With HISS, we obtain for the (001) surface of Ti8ZnSb2 in C2/m (19.1 Å film) (remark: doubtful: it includes the strain energy of another functional's geometry) a γ_surf of 1.66 J/m².
Calculations on the (001) facet of dibarium silicide in Pnma (5.0-Å-thick slab) with PET-OMat-S (machine-learned potential) yield a γ_surf of 0.25 J/m².
With DFT-PBEsol, we obtain for the (100) surface of Ir3Co in Imm2 (4.0 Å film) a γ_surf of 3.26 J/m².
Calculations on the (110) facet of fluorite-type PtSn₂ in Fm3̄m (9.1-Å-thick slab) with HSE12s+SOC (remark: doubtful: it includes the strain energy of another functional's geometry) yield a γ_surf of 0.65 J/m².
Calculations on the (11-20) surface of HgAsP in P3m1 (7.0 Å film) with PET-MAD-S 1.6 (machine-learned potential) yield a γ_surf of 0.42 J/m².
Calculations on the (100) facet of YRhAu₂ in I4/mmm (6.0-Å-thick slab) with DFT (LDA) yield a γ_surf of 2.01 J/m².
Calculations on the (101) facet of V₈Sn in I4/mmm (5.8-Å-thick slab) with N12 (remark: doubtful: it includes the strain energy of another functional's geometry) yield a γ_surf of 2.40 J/m².
With DFT (LDA), we obtain for the (010) facet of Ag₂HgGeS₃Se in Cm (15.9-Å-thick slab) (remark: doubtful: it includes the strain energy of another functional's geometry) a γ_surf of 0.48 J/m².
With DFT-PBEsol, we obtain for the (0001) surface of Ta4Mo3 in R-3m (19.6 Å film) a γ_surf of 3.07 J/m².
Calculations on the (311) surface of L12 TaCo3 in Pm-3m (4.3 Å film) with PET-OMat-S (machine-learned potential) yield a γ_surf of 2.71 J/m².
With DFT-HSE06, we obtain for the (100) surface of V8Ni in I4/mmm (4.3 Å film) (remark: doubtful: it includes the strain energy of another functional's geometry) a γ_surf of 3.13 J/m².
Calculations on the (100) facet of Cd₂SnSiAs₄ in I4̄ (12.0-Å-thick slab) with PET-OMat-S (machine-learned potential) yield a γ_surf of 0.54 J/m².
Calculations on the (100) facet of Sr₄SbBr₅ in C2/m (9.2-Å-thick slab) with PET-OMat-S (machine-learned potential) yield a γ_surf of 0.12 J/m².
Calculations on the (100) facet of Au₈InSn₂ in C2/m (14.7-Å-thick slab) with DFT (LDA) (remark: doubtful: it includes the strain energy of another functional's geometry) yield a γ_surf of 0.99 J/m².
Calculations on the (010) facet of Pt₆Cu₅Al in Cmmm (5.9-Å-thick slab) with r2SCAN+SOC (remark: doubtful: it includes the strain energy of another functional's geometry) yield a γ_surf of 2.01 J/m².
Calculations on the (010) facet of Ta₅Pt in Cmmm (20.2-Å-thick slab) with BEEF-vdW (remark: doubtful: it includes the strain energy of another functional's geometry) yield a γ_surf of 2.99 J/m².